Simulation summary

| Formula | Symmetry | Case | Theory | Remark | Result |
|---|---|---|---|---|---|
| one Zr atom on substrate-free monolayer 1H-MoSe2 with an isolated O_Se point defect in the top Se sublayer | - | adatom site after deposition from below | r²SCAN+rVV10 | - | Bader charge of Zr 1.17 e; Hirshfeld atomic spin moment, Zr 1.84 μB; total spin moment M_tot 4 μB; distance of closest approach between Zr and Se atoms 2.56 angstrom; distance of closest approach between Zr and Mo atoms 3.28 angstrom |
| single Zr atom inserted into an amorphous SiCN:H network with 39 at.% H | - | charge state +3, averaged over the lowest-energy site in each cell | r²SCAN | the glass is a bond-switching model | Bader charge of Zr 1.99 e; total spin moment M_tot 1 μB |
| OsAl | #221 | zirconium diffusing by the vacancy mechanism, starting from Zr_Os + V_Os, lowest-energy pair with Zr moved to the Al site | r²SCAN | - | Bader charge of Zr in the lowest-energy configuration 1.57 e; Zr magnetic moment in the lowest-energy configuration 0 μB; relaxation volume in the lowest-energy state 8.3 Å^3; shortest Zr-Os distance in the lowest-energy state 2.63 angstrom; shortest Zr-Al distance in the lowest-energy state 2.81 angstrom |
| Zr adatom on free-standing single-layer 1H-MoS2 with a 21.8° tilt boundary of 5- and 7-fold rings containing Mo-Mo bonds | - | at its landing site | r²SCAN+rVV10 | - | Bader charge of Zr 1.54 e; Hirshfeld atomic spin moment, Zr 0.48 μB; total spin moment M_tot 2 μB; distance of closest approach between Zr and S atoms 2.44 angstrom; distance of closest approach between Zr and Mo atoms 2.70 angstrom |